Calculated properties

## Cu2SiTe3 in Cc, monoclinic
r2SCAN+rVV10 results
heat of formation: -0.1 eV/atom

## Si2BON3 in P61, hexagonal
r²SCAN results
heat of formation: -1.6 eV/atom

## NiThP in I41md, tetragonal
r²SCAN results
heat of formation: -1.3 eV/atom

## Tl6Co2Mg3Rb in P6/mmm, hexagonal
r²SCAN results
heat of formation: 0.1 eV/atom

## Re2AgO8 in P-4m2, tetragonal
r²SCAN results
heat of formation: -1.3 eV/atom

## K2LiFeCl6 in P21/c
r2SCAN+U+rVV10 results
heat of formation: -1.7 eV/atom

## B2C in P4/mmm, tetragonal
HSE06 results
heat of formation: 0.1 eV/atom

## FeFrF3 in C2/m, monoclinic
r2SCAN+U results
heat of formation: -2.7 eV/atom

## VO2F in Cc, monoclinic
r2SCAN+U results
heat of formation: -2.5 eV/atom

## AuCaBaCl2F3 in Cmme, orthorhombic
r²SCAN results
heat of formation: -3.0 eV/atom

## Ir4SmB4 in P42/n, tetragonal
PBE results
heat of formation: -0.6 eV/atom

## H2SCl2O4 in Cm, monoclinic
PBE+D3 results
heat of formation: -0.8 eV/atom